DFT results

formula & space group & case & functional & remark & result & experiment \\
\hline
AuCoMnNi$_5$ & Pmmm, #47 & - & r2SCAN meta-GGA & - & net magnetization 1.1 μB per atom & - \\
FeNi$_3$Pt & I4mm, #107 & - & MS2 & - & net magnetization 1.1 μB per atom & - \\
AgF$_6$FeK$_2$ & Fm$\bar{3}$m, #225 & - & PBE+U & not the ground state & maximum spin magnetic moment on a single atom 4.342 μ_B & - \\
Ge$_4$S$_2$SeTe & I$\bar{4}$m2, #119 & - & revPBE & - & computed energy band gap 0.0 eV & - \\
NaSnP & P4/nmm & - & DFT (PBEsol) & - & crystallographic density D$_x$ 3.641 g/cm3; avg. NN distance r$_{NN}$ 2.766 angstrom; length of lattice vector a 5.170 angstrom; c 5.893 angstrom; mean bond length between the Sn site and its 4 nearest neighbours 2.753 angstrom & - \\
BSb & F-43m & - & DFT (PBE) & - & atomic volume 18 A^3/atom & - \\
Al$_3$La$_2$LuO$_9$ & Cmmm, #65 & at a pressure of 1.5 GPa & DFT (PBE) & - & atomic volume 11 A^3/atom & - \\
theta-CuGa2 & P4/mmm & +1.5% biaxial strain in the (001) plane & PET-OMat-S (machine-learned potential) & - & strain energy 2.375 meV/atom; half-trace of the in-plane stress tensor (compression negative) 1.545 GPa & - \\
Ag2CO3 & P21/m & +4.5% biaxial strain in the (100) plane, other dimensions held & DFT (PBEsol) & - & strain energy 29.25 meV/atom; half-trace of the in-plane stress tensor (compression negative) 6.923 GPa & - \\
normal spinel Mg2TiO4 & Fd-3m & - & MS2 & - & computed energy band gap 4.8 eV & - \\
orthorhombic SnTi$_3$ & - & - & MACE-MPA-0 (machine-learned potential) & - & atomic volume 18 A^3/atom & - \\
L12 FeNi$_3$ & - & biaxial ε$_∥$ = +1.2%, (001) plane & DFT (PBEsol) & - & density of states N(E) averaged over approximately E$_F$ ± 0.2 eV 0.755 states/eV per atom; average Fermi velocity 3.161 10⁵ m/s; spin polarisation in the vicinity of the Fermi level -60.26 %; maximum spin magnetic moment on a single atom 2.844 μ_B; strain energy 2.643 meV/atom; half-trace of the in-plane stress tensor (compression negative) 3.282 GPa & unstrained FeNi3 (Cu3Au type, Pm-3m): ordered moment 2.97 μB (for Fe, ordered, neutron diffraction) \\
Se$_6$Sn$_2$V & P$\bar{3}$m1, #164 & - & DFT-LDA & - & atomic volume 23 A^3/atom & - \\
Co$_7$Ge$_6$Hf$_4$ & Im$\bar{3}$m, #229 & - & DFT (PBE) & - & maximum spin magnetic moment on a single atom 0.000 μ_B & - \\
rhombohedral AlBiO$_3$ & - & - & PBE+SOC & - & computed direct gap E$_g$,dir 2.703 eV & - \\
high quartz (O$_2$Si) & - & - & DFT (PBE) & doubtful & orientationally averaged effective hole mass (harmonic average) 2.843 m_0 & - \\
Co$_9$Ni$_2$Pt & P4/mmm, #123 & biaxial ε$_∥$ = +4.5%, (001) plane & DFT (PBEsol) & - & density of states N(E) averaged over approximately E$_F$ ± 0.4 eV 1.168 states/eV per atom; spin polarisation in the vicinity of the Fermi level -68.34 %; maximum spin magnetic moment on a single atom 1.714 μ_B; half-trace of the in-plane stress tensor (compression negative) 9.115 GPa & - \\
Ba2ZrTiO6 & Fm-3m & +2% biaxial strain in the (001) plane & r2SCAN meta-GGA & - & strain energy 11.31 meV/atom; half-trace of the in-plane stress tensor (compression negative) 6.330 GPa & - \\
Ge$_2$Si$_3$Sn & P3m1, #156 & +2.4% (10$\bar{1}$0) biaxial strain, out-of-plane dimension fixed & GFN1-xTB (tight binding) & - & strain energy 13.75 meV/atom; half-trace of the in-plane stress tensor (compression negative) 3.518 GPa & - \\
SSe$_6$TeW$_4$ & Cm, #8 & biaxial ε$_∥$ = -0.75%, (100) plane & r2SCAN+D3(BJ) & doubtful & electron band mass 0.48 m_0 & - \\
HgSSeZn & R3m, #160 & uniaxial strain ε = +1% along [11$\bar{2}$0] & Stillinger-Weber (force field) & - & strain energy 0.589 meV/atom; uniaxial stress (tension positive) 0.789 GPa & - \\
PbSrSn2O6 & Fm-3m & - & DFT (PBE) & - & electron band mass 0.20 m_0 & - \\
MgN$_4$Si$_2$Zn & P2$_1$, #4 & - & DFT (PBEsol) & - & minimum first-shell coordination distance d$_{min}$ of Zn 2.034 angstrom; distance from Zn to its farthest first-shell neighbor 2.064 angstrom & - \\
CoGe & F$\bar{4}$3m, #216 & - & DFT (PBEsol) & - & density of states N(E) averaged over approximately E$_F$ ± 0.2 eV 0.619 states/eV per atom; average Fermi velocity 5.022 10⁵ m/s; ΔE relative to P213 835.6 meV/atom & - \\